{"formula": "clean Ru(0001)", "case": "reaction benzotriazole → C6H5N3* (with its ring open), in-plane cell area 1.01 nm²", "xc": "r2SCAN+rVV10", "transition-state distance of the cleaved N-N bond [Å]": 1.95, "lower bound on the magnitude of the imaginary vibrational frequency at the transition state [cm⁻¹]": 289, "zero-point energy correction to the transition-state energy relative to the separated reactants [eV]": -0.18}
{"formula": "clean Cu(111)", "case": "reaction benzotriazole → C6H5N3* (with its ring open), in-plane cell area 0.88 nm²", "xc": "r2SCAN+rVV10", "transition-state distance of the cleaved N-N bond [Å]": 2.13, "lower bound on the magnitude of the imaginary vibrational frequency at the transition state [cm⁻¹]": 218}